First-principles data

Within r2SCAN+rVV10, orthorhombic LaGaO3(100) deposited on perovskite LaRhO3(100) is found to have a work of separation of 3.32 J/m2, a shortest film–substrate distance of 1.99 angstrom and an interface dipole barrier of 0.394 eV. Fm-3m Rh(111) on P21/m Pt6Si5(001) was studied in r2SCAN+rVV10, where its work of separation equals 4.75 J/m2, its shortest film–substrate distance equals 2.26 angstrom and its contact potential difference Φ(film) − Φ(substrate) equals 0.0836 eV. orthorhombic LaScO3(100) deposited on cubic CuBr(110) was studied in r2SCAN+rVV10, where its work of separation equals 1.05 J/m2, its shortest film–substrate distance equals 1.86 angstrom and its interface dipole barrier equals 0.198 eV. Within r2SCAN+rVV10, Fmmm Cs2P3(111) on P42/mnm GeO2(110) is found to have a work of separation of 0.622 J/m2, a shortest film–substrate distance of 2.96 angstrom and an interface dipole barrier of -3.04 eV. tetragonal W5Si3(110) deposited on fcc Cu(111) was studied in r2SCAN+rVV10, where its work of separation equals 3.80 J/m2, its shortest film–substrate distance equals 2.35 angstrom and its contact potential difference Φ(film) − Φ(substrate) equals -0.227 eV. Within r2SCAN+rVV10, cubic PtSn2(110) deposited on orthorhombic LaScO3(100) (remark: this method failed a lab check: work of separation) is found to have a work of separation of 0.775 J/m2. hexagonal InGaO3(11-20) deposited on tetragonal BaTiO3(110) was studied in r2SCAN+rVV10, where its work of separation equals 1.46 J/m2, its shortest film–substrate distance equals 1.89 angstrom and its interface dipole barrier equals -0.274 eV. Within r2SCAN+rVV10, delafossite PtCoO2(0001) deposited on hexagonal WSe2(0001) (remark: this method failed a lab check: work of separation) is found to have a work of separation of 2.12 J/m2. Within r2SCAN+rVV10, hexagonal MgB2(10-11) deposited on rhombohedral RbIO3(11-20) (remark: this method failed a lab check: work of separation) is found to have a work of separation of 3.15 J/m2. Within r2SCAN+rVV10, hexagonal Ho(10-11) deposited on orthorhombic AuSn4(001) is found to have a work of separation of 2.64 J/m2, a shortest film–substrate distance of 2.85 angstrom and a contact potential difference Φ(film) − Φ(substrate) of -1.07 eV. α-Ge3N4(10-10) deposited on cubic AlAs(110) was studied in r2SCAN+rVV10, where its work of separation equals 2.43 J/m2, its shortest film–substrate distance equals 1.83 angstrom and its interface dipole barrier equals 0.110 eV. Within r2SCAN+rVV10, tetragonal TiAl(001) deposited on trigonal Ge2As2Te5(0001) (remark: this method failed a lab check: work of separation) is found to have a work of separation of 2.87 J/m2. monoclinic Ga2O3(100) deposited on tetragonal MgF2(100) was studied in r2SCAN+rVV10, where its work of separation equals 0.907 J/m2, its shortest film–substrate distance equals 1.93 angstrom and its interface dipole barrier equals -1.15 eV. fcc Ni(111) deposited on rhombohedral MgPSe3(0001) was studied in r2SCAN+rVV10 (remark: this method failed a lab check: work of separation), where its work of separation equals 1.25 J/m2. Within r2SCAN+rVV10, cubic BeS(100) deposited on tetragonal BaTe2(112), coincidence cell 3 is found to have a work of separation of 0.899 J/m2, a shortest film–substrate distance of 2.39 angstrom and an interface dipole barrier of 0.950 eV. trigonal La2O3(0001) deposited on cubic GaAs(111)A, coincidence cell 2 was studied in r2SCAN+rVV10, where its work of separation equals 1.35 J/m2, its shortest film–substrate distance equals 1.99 angstrom and its interface dipole barrier equals -1.57 eV. Within r2SCAN+rVV10, orthorhombic Nb2B3(010) deposited on delafossite PtCoO2(01-12) is found to have a work of separation of 3.80 J/m2, a shortest film–substrate distance of 2.00 angstrom and a contact potential difference Φ(film) − Φ(substrate) of -0.677 eV. Within r2SCAN+rVV10, fcc Al(110) deposited on trigonal BaMg2Bi2(10-11), coincidence cell 4 (remark: this method failed a lab check: work of separation) is found to have a work of separation of 0.779 J/m2. Within r2SCAN+rVV10, fcc Au(100) deposited on tetragonal Zr2Si(001) is found to have a work of separation of 4.25 J/m2, a shortest film–substrate distance of 2.82 angstrom and a contact potential difference Φ(film) − Φ(substrate) of 1.07 eV. Pnma AlO2H(100) on P63/m Si3N4(11-20) was studied in r2SCAN+rVV10, where its work of separation equals 2.06 J/m2, its shortest film–substrate distance equals 1.03 angstrom and its interface dipole barrier equals -2.94 eV. an Au(001)/YTaO4(−111) (M′-fergusonite structure) stack was studied in r2SCAN+rVV10 (remark: this method failed a lab check: a work of adhesion's change between two substrates), where its work of separation equals 0.680 J/m2, its work of adhesion (capped at twice the metal surface energy) equals 0.675 J/m2 and its angle of contact equals 121 °. hexagonal Ru(0001) deposited on orthorhombic AlTaO4(010) was studied in r2SCAN+rVV10 (remark: this method failed a lab check: work of separation), where its work of separation equals 1.56 J/m2. Within r2SCAN+rVV10, monoclinic TaSe3(001) deposited on hexagonal WS2(0001) (remark: this method failed a lab check: work of separation) is found to have a work of separation of 0.267 J/m2. Pm-3m Ni3Si(110) on Fd-3m ZnGa2O4(110) was studied in r2SCAN+rVV10 (remark: this method failed a lab check: work of separation), where its work of separation equals 1.93 J/m2. Within r2SCAN+rVV10, hexagonal WC(11-20) deposited on α-SeO2(100) (remark: this method failed a lab check: work of separation) is found to have a work of separation of 1.53 J/m2. Within r2SCAN+rVV10, trigonal BaMg2As2(0001) deposited on orthorhombic Ag2SO4(001) is found to have a work of separation of 1.24 J/m2, a shortest film–substrate distance of 1.99 angstrom and an interface dipole barrier of -1.24 eV. Within r2SCAN+rVV10, cubic ZnSe(110) deposited on rhombohedral B(11-20), coincidence cell 2 is found to have a work of separation of 1.15 J/m2, a shortest film–substrate distance of 1.99 angstrom and an interface dipole barrier of 0.806 eV. Within r2SCAN+rVV10, P-6m2 MoP(10-11) on P6/mmm NbB2(10-11) is found to have a work of separation of 3.66 J/m2, a shortest film–substrate distance of 2.15 angstrom and a contact potential difference Φ(film) − Φ(substrate) of 0.188 eV. Within r2SCAN+rVV10, Fm-3m TaN(100) on P4132 Mo3Al2C(100) is found to have a work of separation of 3.77 J/m2, a shortest film–substrate distance of 2.02 angstrom and a contact potential difference Φ(film) − Φ(substrate) of -1.17 eV. Within r2SCAN+rVV10, rhombohedral Al2O3(01-12) deposited on cubic BaTe(100) is found to have a work of separation of 0.917 J/m2, a shortest film–substrate distance of 2.76 angstrom and an interface dipole barrier of 0.471 eV. Fm-3m Cs2TeBr6(111) on P-3m1 CaCd2As2(0001) was studied in r2SCAN+rVV10, where its work of separation equals 0.389 J/m2, its shortest film–substrate distance equals 3.02 angstrom and its interface dipole barrier equals -0.429 eV. cubic NdSe(100) deposited on hexagonal TiSe(10-10) was studied in r2SCAN+rVV10, where its work of separation equals 1.01 J/m2, its shortest film–substrate distance equals 2.93 angstrom and its contact potential difference Φ(film) − Φ(substrate) equals -1.48 eV.